Calculated properties

a-SiCN:H with 39 at.% H (modeled as Si$_{36}$N$_{22}$C$_{28}$H$_{54}$), reaction Si-C + H2 → Si-H + H-C of one molecule with one Si-C bond, one reaction site chosen for a low transition state (1.92 Å bond, attacked Si with 2 N and 2 C nearest neighbors, leaving C with 1 H and 3 Si at 93°, 102° and 146° to the bond), evaluated in the pre-reaction complex
functional: r²SCAN+rVV10
remark: the glass is a bond-switching model
Bader charge on the attacked Si atom: 2.87 e
QTAIM charge of the leaving C atom: -2.12 e
Bader charge on the attacking H atom of the molecule: -0.01 e
atoms-in-molecules (AIM) net charge of the transferred hydrogen: 0.01 e

amorphous Si$_{42}$C$_{10}$O$_{64}$ cell representing H-free SiOC with 9 at.% C, reaction Si-C + HF → Si-F + H-C of one molecule with one Si-C bond, at one 2.05 Å bond picked for a low transition state, with the attacked Si bonded to 2 O and 2 C, and the leaving C to 4 Si at angles of 100°, 101° and 113° to the bond, in the product
functional: r²SCAN+rVV10
remark: the glass is a bond-switching model
Bader charge on the attacked Si atom: 3.13 e
QTAIM charge of the leaving C atom: -2.14 e
Bader effective charge of the F atom originating from the molecule: -0.86 e
atoms-in-molecules (AIM) net charge of the transferred hydrogen: 0.06 e

porous organosilicate glass (SiCOH) with two methyl groups to three Si (modelled as Si27C18O45H54), reaction Si-O + H2O → Si-OH + H-O of one molecule with one Si-O bond, at one 1.63 Å bond picked as typical, with the attacked Si bonded to 3 O and 1 C, and the leaving O to 2 Si at an angle of 133° to the bond, before the molecule comes
functional: r²SCAN+rVV10
remark: the glass is a bond-switching model
Bader charge on the attacked Si atom: 3.15 e
QTAIM charge of the leaving O atom: -1.64 e

HfSiO$_4$ in the amorphous state, reaction Si-O + H2O → Si-OH + H-O of one molecule with one Si-O bond, precursor state, intact molecule beside a representative 1.62 Å bond in a 140° Si–O–Si bridge, target Si bound to 4 O, departing O to 2 Si
functional: r²SCAN+rVV10
remark: a learned potential made the glass; other bonds change too
Bader charge on the attacked Si atom: 3.26 e
QTAIM charge of the leaving O atom: -1.64 e
Bader effective charge of the O atom originating from the molecule: -1.29 e
atoms-in-molecules (AIM) net charge of the transferred hydrogen: 0.66 e

CH$_2$-bridged OSG (SiCOH) with CH$_2$ at 25% of the bridging sites (modeled as Si$_{32}$C$_{16}$O$_{48}$H$_{32}$), reaction Si-C + HF → Si-F + H-C of one molecule with one Si-C bond, bare network before the molecule enters, at one typical 1.86 Å bond between the target Si center with 2 O and 2 C ligands and a leaving C connected to 2 H and 2 Si at 107, 110 and 115 degrees to that bond
functional: r²SCAN+rVV10
remark: the glass is a bond-switching model
Bader charge on the attacked Si atom: 3.04 e
QTAIM charge of the leaving C atom: -1.40 e

FSG (SiOF) with 7 at.% F (modeled as Si$_{36}$F$_8$O$_{68}$), reaction Si-O + H2O → Si-OH + H-O of one molecule with one Si-O bond, final state, one representative site with initial d(Si–O) = 1.62 Å and ∠Si–O–Si = 135°, attacked Si neighbors 4 O, leaving O neighbors 2 Si
functional: r²SCAN+rVV10
remark: the glass is a bond-switching model
Bader charge on the attacked Si atom: 3.26 e
QTAIM charge of the leaving O atom: -1.51 e
Bader effective charge of the O atom originating from the molecule: -1.46 e
atoms-in-molecules (AIM) net charge of the transferred hydrogen: 0.68 e

amorphous Zn2SiO4, reaction Si-O + HF → Si-F + H-O of one molecule with one Si-O bond, at one 1.63 Å bond picked as typical, with the attacked Si bonded to 4 O, and the leaving O to 1 Si and 2 Zn at angles of 122° and 129° to the bond, before the molecule comes
functional: r²SCAN+rVV10
remark: a learned potential made the glass
Bader charge on the attacked Si atom: 3.22 e
QTAIM charge of the leaving O atom: -1.48 e

amorphous SiC:H dielectric whose H atomic fraction is 42% (represented by Si$_{40}$C$_{44}$H$_{60}$), reaction Si-H + H2 → Si-H + H2 of one molecule with one Si-H bond, at one 1.5 Å bond picked for a low product, with the attacked Si bonded to 1 H and 3 C, and the leaving H to 1 Si, in the product
functional: r²SCAN+rVV10
remark: the glass is a bond-switching model
Bader charge on the attacked Si atom: 2.70 e
Bader charge on the attacking H atom of the molecule: -0.67 e

amorphous Si$_{40}$O$_{40}$N$_{18}$C$_{10}$H$_{14}$ cell representing SiOCN with 11 at.% H, reaction Si-N + NH3 → Si-NH2 + H-N of one molecule with one Si-N bond, at one 1.8 Å bond picked for a low transition state, with the attacked Si bonded to 1 O, 2 N and 1 C, and the leaving N to 3 Si at angles of 111° and 131° to the bond, in the product
functional: r²SCAN+rVV10
remark: the glass is a bond-switching model
Bader charge on the attacked Si atom: 3.07 e
QTAIM charge of the leaving N atom: -1.99 e
Bader effective charge of the N atom originating from the molecule: -1.63 e
atoms-in-molecules (AIM) net charge of the transferred hydrogen: 0.45 e

hydrogenated amorphous silicon carbonitride (SiCN:H) with 21% H (modelled as Si46N32C26H28), reaction Si-H + NH3 → Si-NH2 + H2 of one molecule with one Si-H bond, at one 1.49 Å bond picked for a low transition state, with the attacked Si bonded to 1 H and 3 C, and the leaving H to 1 Si, before the molecule comes
functional: r²SCAN+rVV10
remark: the glass is a bond-switching model
Bader charge on the attacked Si atom: 2.72 e
QTAIM charge of the leaving H atom: -0.67 e

organosilicate glass (SiCOH) with CH3/Si = 1 (Si$_{22}$C$_{22}$O$_{33}$H$_{66}$ model), reaction Si-O + HF → Si-F + H-O of one molecule with one Si-O bond, at one 1.63 Å bond picked as typical, with the attacked Si bonded to 3 O and 1 C, and the leaving O to 2 Si at an angle of 133° to the bond, before the molecule comes
functional: r²SCAN+rVV10
remark: the glass is a bond-switching model
Bader charge on the attacked Si atom: 3.15 e
QTAIM charge of the leaving O atom: -1.64 e

SiN:H (Si-rich, amorphous, H content 13 at.%, model Si$_{52}$N$_{56}$H$_{16}$), reaction Si-Si + HF → Si-F + H-Si of one molecule with one Si-Si bond, at one 2.44 Å bond picked for a low product, with the attacked Si bonded to 3 N and 1 Si, and the leaving Si to 3 N and 1 Si at angles of 90°, 114° and 119° to the bond, before the molecule comes
functional: r²SCAN+rVV10
remark: the glass is a bond-switching model
Bader charge on the attacked Si atom: 2.32 e
QTAIM charge of the leaving Si atom: 2.27 e